| Formula | Space group | Case | Theory | Remark | Result |
|---|---|---|---|---|---|
| Ti2CN | I41/amd | Cl trapped at a vacancy of N, Cl next to 6 Ti and 8 C and 4 N, including the vacancy's formation, Cl taken from Cl2 gas, removed N referred to the pure element | r²SCAN | not checked against measurements | heat of solution without zero-point correction 3.44 eV; heat of solution with zero-point correction 3.48 eV |
| bare Ta(110) substrate | - | ordered monolayer of the thiol C11H24S (R-SH → RS* + ½ H2, R = undecyl), 4.35 molecules per nm², 1 per cell | optB88-vdW on rev-vdW-DF2 geometries | not checked against measurements; noisy by about 0.05 eV | bare-surface work function Φ0 4.99 eV |